Computed values

Crystal & System & Method & Remark & Shortest bond length Al-H [Å] & Longest bond length Al-H [Å] & Bond length Al-N [Å] & Shortest bond length Al-Cu (to the surface) [Å] & Longest bond length Al-Cu (to the surface) [Å] & Height above the adsorbate-free surface's top heavy atom [Å] \\
\hline
uncovered (111) face of copper & Al atom (in C4H13AlN; bonded to 2 H and N, and to 3 Cu of the surface) of reacted AlH3(NEtMe2) (split into C4H13AlN (on Cu) and H (on Cu)), θ = 1.14 nm⁻² & r2SCAN+rVV10 & other products may be lower & 1.59 & 1.77 & 2.06 & 2.38 & 2.76 & 2.1 \\